Simulation summary

With r²SCAN, we obtain for Ni₈Os₆Be₁₅ [Fm3̄m, No. 225] a formation energy from the elements of -0.34 eV per atom.

Calculations on barium cerium oxide [Cmcm, No. 63] with r²SCAN yield a formation energy from the elements of -3.34 eV per atom. In experiments on BaCeO3 (perovskite, Pnma), the formation enthalpy is -1688.6 kJ/mol (powder, 298 K, solution calorimetry).

With GGA-PBE, we obtain for LaCo₃ [R3̄m, No. 166] a largest local moment of 1.51 μB, a μ_0M of 0.00 T, a magnitude of the spin polarisation P at the Fermi energy of 0.0 % and an energy by which FM order is favored over the best competing order of -7 meV per magnetic atom.

With r²SCAN, we obtain for LaIrO3 [Cmcm] a B_0 of 205 GPa.

With r2SCAN+U, we obtain for Ca₄FeO₅ [R3̄m, No. 166] (remark: the magnetic order is undecided) a largest local moment of 3.56 μB and an energy by which FM order is favored over the best competing order of -0.2 meV per magnetic atom.

With r2SCAN+rVV10, we obtain for GdZnI₅ [P4/n, No. 85] a largest local moment of 7.00 μB, a μ_0M of 0.00 T and an energy by which FM order is favored over the best competing order of -1 meV per magnetic atom.

With r²SCAN, we obtain for LuPtC2 [Amm2] a formation energy from the elements of -0.27 eV per atom.

Calculations on Ti₇Ga₅ [P4/mmm, No. 123] with r²SCAN yield a theoretical density of 6.02 g cm⁻³, a signed distance to the hull of all other phases (positive above) of 51 meV/atom, an energy of cohesion of 4.38 eV per atom and a density of states at the Fermi level of 0.78 per eV per atom.

With r²SCAN, we obtain for double perovskite La₂MnCrO₆ a theoretical density of 6.69 g cm⁻³ and an energy of cohesion of 6.23 eV per atom.

Calculations on rock-salt KBr [Fm-3m] with r2SCAN+rVV10 yield a modulus of rigidity of 9 GPa and an elastic modulus of 24 GPa. As measured, it has a shear modulus of 7.83 GPa (rock salt, 298 K, Hill average of single-crystal constants, ultrasonic pulse) and a Young's modulus of 26.9 GPa (cubic, single crystal).

With r²SCAN, we obtain for RaBaTi₂S₆ [P3m1, No. 156] a cell volume per atom of 23.9 A^3/atom.

Calculations on LaHCl₂ [P6₃/mmc, No. 194] with rev-vdW-DF2 yield a formation energy from the elements of -1.99 eV per atom.

With r2SCAN+U+rVV10, we obtain for FeTiI₄ [P3̄m1, No. 164] a formation energy from the elements of -0.72 eV per atom.

With r²SCAN, we obtain for ZrTi₅Al₃ [P6̄m2, No. 187] a cell volume per atom of 17.1 A^3/atom.

Calculations on Mg6FeO8 [Fm-3m] with r2SCAN+U yield a largest local moment of 1.89 μB, a μ_0M of 0.00 T and an energy by which FM order is favored over the best competing order of -1 meV per magnetic atom.

Calculations on MgV₆O₇ [R3m, No. 160] with r2SCAN+U yield a largest local moment of 2.14 μB, a μ_0M of 0.00 T and an energy by which FM order is favored over the best competing order of -403 meV per magnetic atom.